Computed values

## diamond cubic silicon [Fd3̄m, No. 227], (110) surface, 9.6 Å film with H-terminated surfaces
vdW-DF-cx results
electron affinity: 3.74 eV

## AgCuAs₂Te₂ [Pmn2₁, No. 31], (100) surface, 6.5 Å slab
DFT-PBE results
electron affinity: 3.98 eV